DFT results

At the DFT (LDA) level, Ag6SnSb in P-6m2 (remark: doubtful: it includes the strain energy of another functional's geometry) shows an energy relative to the composition-weighted average of Ag3Sn and Ag3Sb in their P63/mmc forms of 0.950 meV/atom.